Computed values

At the transition-state theory on r2SCAN+rVV10 (no better than guessing on published processes) level, the initial uptake of bis(ethylcyclopentadienyl)ruthenium after the inhibitor bis(dimethylamino)dimethylsilane (100 Pa; a layer with a one-molecule gap in each cell wherever it stays, which leaves SiOCH with none) on uncovered Ru(0001) compared with a SiOCH surrogate, methylated amorphous SiO2 carrying 2.8 Si-bound CH3 and 1.4 OH per nm² (precursor at 10 Pa) (remark: this method missed its lab check on sticking probabilities; first steps on ideal surfaces, not a film's selectivity; one patch of a glass that a learned potential made; the slab may have a lower form; this approach missed its lab check on selectivity; uptake on Ru(0001) may be too high; uptake on SiOCH may be too high) shows a log10 of the uptake rate on Ru(0001) over that on SiOCH (250 °C) of 18.6 and a log10 of the uptake rate on Ru(0001) over that on SiOCH (350 °C) of 15.6.